DFT results

RPBE//r2SCAN+rVV10 run on CuCl2(001) surface, reaction Cu* + Cl* + HBr(g) → CuBr* + HCl(g) at a top Cu atom (originally bonded to 4 Cl), 1.67 nm² cell (remark: not checked against measurements; a lower magnetic state may exist; its electronic state is in doubt) finished: reaction energy of the ligand's uptake = -0.08 eV
ωB97M-V//r2SCAN+rVV10 run on LaF3(0001) surface, reaction La(OCH3)* + F* + Si(CH3)3(OCH3)(g) → La(OCH3)2* + SiF(CH3)3(g) at a top La atom (originally bonded to 9 F), 1.33 nm² cell (remark: not checked against measurements) finished: reaction energy of the ligand's uptake = 0.00 eV
r2SCAN+rVV10 run on α-AlF3 (01-12) surface with one additional AlF3 unit on it, reaction Al(acac)2* + F* + Hacac(g) → Al(acac)3* + HF(g) at the added Al atom (originally bonded to 5 F), 1.92 nm² cell (remark: not checked against measurements; a state may be metastable; crowded by its periodic images) finished: reaction energy of the ligand's uptake = -0.19 eV
rev-vdW-DF2//r2SCAN+rVV10 run on SnF4(001), reaction Sn* + F* + SiI4(g) → SnI* + SiFI3(g) at a top Sn atom (originally bonded to 6 F), 1.65 nm² cell (remark: not checked against measurements) finished: reaction energy of the ligand's uptake = -1.19 eV
r2SCAN+rVV10 run on clean (111) surface of bixbyite In2O3, reaction In(Me2amd)2* + H(Me2amd)(g) → In(Me2amd)3* + H* (on O) (Me2amd = N,N'-dimethylacetamidinate) at a top In atom (originally bonded to 5 O), 1.78 nm² cell (remark: not checked against measurements; a state may be metastable) finished: reaction energy of the ligand's uptake = -1.34 eV
ωB97M-V//r2SCAN+rVV10 run on (0001) surface of β-Si3N4 covered with 6.0 F/nm² and 6.0 NH/nm², reaction Si* + F* + SiCl4(g) → SiCl* + SiFCl3(g) at a top Si atom (originally bonded to 3 N and 1 F), 1.50 nm² cell (remark: not checked against measurements) finished: reaction energy of the ligand's uptake = 0.08 eV
HSE06-D3(BJ)//r2SCAN+rVV10 run on bare anatase TiO2(101), reaction Ti(HCOO)* + HCOOH(g) → Ti(HCOO)2* + H* (on O) at a top Ti atom (originally bonded to 5 O), 1.55 nm² cell (remark: not checked against measurements; a state may be metastable) finished: reaction energy of the ligand's uptake = -0.92 eV
HSE06-D3(BJ)//r2SCAN+rVV10 run on fluorinated m-ZrO2(-111) with 18.0 F/nm², reaction Zr(C2H5)* + F* + Zn(C2H5)2(g) → Zr(C2H5)2* + ZnF(C2H5)(g) at a top Zr atom (originally bonded to already come out onto the surface, 6.4 Å from its site, and has 6 F), in a rebuilt form of the surface, 1.33 nm² cell (remark: not checked against measurements; includes a rearrangement of the surface; the surface has many rebuilt forms, and lower ones may exist; the surface is metastable, as it has a lower form) finished: reaction energy of the ligand's uptake = 1.14 eV